Simulation summary

We ran r2SCAN+D3(BJ) on ScGaO3 (space group No. 8) (biaxially strained by -2.4% in the (010) plane) and found that its CBM effective mass is 0.46 m0.
When MgO (space group P42/mnm) is calculated with PET-OMat-S (machine-learned potential), the E − E_WZ is 23.25 meV atom⁻¹.
We ran SevenNet-l3i5+D3(BJ) (machine-learned potential) on Al4TeSe2S (space group No. 156) and found that its min. optical phonon freq. at Γ (imag. as negative) is 17.27 cm^-1.
We ran SevenNet-0 (machine-learned potential) on Si3CO8 (space group No. 5) (remark: without LO-TO splitting) and found that its highest phonon wavenumber at q = 0 (without LO–TO splitting) is 1146 cm^-1.
When Sc2AsPO8 (space group No. 119) (uniaxial [100] strain of +3%, laterally clamped) is calculated with DFT (PBE) (remark: doubtful), the CBM effective mass is 0.90 m0.
When α-quartz GeO2 (space group P3221) is calculated with HSE06+D3(BJ), the theoretical E_g^dir is 5.369 eV. When it is measured, the band gap is 6.6 eV (hexagonal, quartz type).
When a two-dimensional structure of MoReS4 (strained -1.6% along both in-plane axes) is calculated with DFT (PBEsol), the N(E) within ~0.2 eV of E_F is 0.499 states/eV per atom, the energy difference ΔE with respect to the unstrained lattice is 5.588 meV atom⁻¹ and the average in-plane stress (tensile positive) is -2.215 N/m.
When YInGaP3 (space group C2/m) is calculated with DFT (PBE), the N(E) within ~0.4 eV of E_F is 0.366 states/eV per atom.
When TiSiC2 (space group No. 186) (uniaxial [0001] strain of -1.5%) is calculated with GW (G₀W₀@PBE), the theoretical E_g is 1.70 eV.
We ran PET-OMAD-S (machine-learned potential) on HfZr (space group No. 65) (at 1.5 GPa) and found that its average volume per atom is 21.3 Å³/atom.
We ran HSE06 hybrid DFT on NaInBr4 (space group No. 156) (uniaxial [11-20] strain of -0.5%) and found that its theoretical E_g is 0.47 eV.
When BaCaZr2O6 (space group P4/mmm) is calculated with rigid-ion Morse (force field), the G_H is 97.54 GPa, the E_Hill is 248.4 GPa, the c11 is 398.0 GPa, the c12 is 77.36 GPa, the c13 is 72.56 GPa and the c33 is 400.7 GPa.
When MgPbSSe (space group No. 160) is calculated with SevenNet-0 (machine-learned potential), the average volume per atom is 23.8 Å³/atom.
We ran DFT (PBE) on AgAl (space group P-6m2) (+1.6% biaxial strain in the (0001) plane) (remark: without LO-TO splitting) and found that its highest phonon wavenumber at q = 0 (without LO–TO splitting) is 246 cm^-1.
When SnZrO3 (space group No. 160) (biaxially strained by -1% in the (0001) plane) is calculated with PBE+D3(BJ)-ATM, the average volume per atom is 14.6 Å³/atom.
When InGaPSb (space group No. 156) (biaxially strained by +2.4% in the (0001) plane) is calculated with MACE-MPA-0+D3(BJ) (machine-learned potential), the energy difference ΔE with respect to the unstrained lattice is 11.31 meV atom⁻¹ and the average in-plane normal stress (+ tensile, − compressive) is 2.658 GPa.
We ran DFT (PBE) on Ga3Al3N5As (space group No. 8) (biaxially strained by +1% in the (001) plane) and found that its cell length a is 12.45 Å, its length of lattice vector b is 3.331 Å, its length of lattice vector c is 7.821 Å, its calculated density is 4.632 g/cc, its nearest-neighbor distance averaged over all atoms is 1.993 Å and its shortest center-to-vertex distance in the Ga coordination polyhedron is 1.972 Å.
We ran DFT (PBEsol) on a two-dimensional structure of MnBiSbSe4 and found that its EA is 4.77 eV.
When Ta2NbCN2 (space group No. 6) (uniaxial [010] strain of +2.25%, laterally clamped) is calculated with DFT (PBEsol), the N(E) within ~0.2 eV of E_F is 0.224 states/eV per atom.
We ran DFT (PBE) on K2AuInI6 (space group No. 123) (at 4 GPa) and found that its average volume per atom is 36.7 Å³/atom.
We ran DFT (PBEsol) on K2TaVO6 (space group No. 38) (biaxially strained by -1.5% in the (001) plane) and found that its longest K–neighbour distance in the first coordination sphere is 2.836 Å and its strain along the (001) plane normal is 1.106 %.
When a sheet of WMoSe4 (+1.5% biaxial strain in its plane) is calculated with DFT-LDA, the theoretical E_g^dir is 1.483 eV.
When hexagonal boron nitride (biaxially strained by -0.75% in the (0001) plane) is calculated with r2SCAN+rVV10, the theoretical E_g is 4.17 eV. In the lab, unstrained BN (hexagonal, P63/mmc) shows a band gap of 6.4 eV (approximate).
When Ti2NbN3 (space group No. 12) is calculated with PET-MAD-S 1.6 (machine-learned potential), the average volume per atom is 9.9 Å³/atom.
When Mg2Zn2SSe3 (space group No. 6) is calculated with HSE06@PBE, the theoretical E_g^dir is 2.812 eV.
We ran DFT-LDA on CoNi4Si10 (space group R-3m) (-2.4% biaxial strain in the (0001) plane) and found that its average volume per atom is 12.3 Å³/atom.
We ran PET-OMat-S (machine-learned potential) on Sr2GaNbN4 (space group P4mm) and found that its min. optical phonon freq. at Γ (imag. as negative) is -53.03 cm^-1.
We ran DFT (PBE) on ZrNb2TiSi4 (space group No. 25) (at 5 GPa) and found that its N(E) within ~0.2 eV of E_F is 0.539 states/eV per atom.
When Cs6OCl4 (space group No. 167) (uniaxial [11-20] strain of +1.6%) is calculated with PBE0@PBE, the theoretical E_g^dir is 4.437 eV.
When Zn3SeTe2 (space group No. 164) is calculated with MACE-MPA-0 (machine-learned potential), the c44 is 26.71 GPa.
When 2H-tungsten diselenide is calculated with HSE06@PBE, the theoretical E_g^dir is 2.016 eV. Experimentally, it has a smallest direct gap of 1.71 eV (2H, 77 K, A exciton transition energy, exciton binding not added).
When Ta3Mn3Sb2 (space group No. 25) (biaxially strained by -2.4% in the (010) plane) is calculated with PET-OMat-S (machine-learned potential), the energy difference ΔE with respect to the unstrained lattice is 16.36 meV atom⁻¹ and the average in-plane normal stress (+ tensile, − compressive) is -6.872 GPa.